Simulation summary

C15H7FO2 (space group P-1) by r2SCAN+rVV10 => elastic constant C24 1.3 GPa, elastic constant C25 -1.6 GPa, elastic constant C26 3.7 GPa, elastic constant C34 -8.2 GPa, elastic constant C35 -8.5 GPa, elastic constant C36 3.2 GPa
Fr4TlSbCl12 (space group P4/mmm) by r2SCAN+rVV10 => formation energy per atom -1.65 eV/atom
Ti2GeSi3 (space group C2221) by DFT (r2SCAN) => g(EF) 0.36 per eV per atom
silver dichloride (AgCl₂) (space group C2/m, monoclinic) by r2SCAN+rVV10 shifted to the HSE06 gap => 589 nm refractive index for polarization 6° off the c-axis 0.12, 589 nm refractive index along an indicatrix axis inclined at 7° to b 0.25, n (λ = 589 nm, E nearly ⊥ bc) 1.98
CsCuMgF₆ (space group Imma, orthorhombic) by hybrid DFT (HSE06) => theoretical band-gap energy 3.60 eV
CaC₁₂ (space group P6/mmm, hexagonal) by r2SCAN+rVV10 => ⟨q_Bader⟩(Ca) 1.32 e, ⟨q_Bader⟩(C) -0.11 e
La₃Sb₂Se (space group P3̄m1, trigonal) by r2SCAN+rVV10 => B0 62 GPa
Ba₂GaSi (space group Amm2, orthorhombic) by DFT (r2SCAN) => mean ε2 over 800–2500 nm (interband only, no Drude term) 12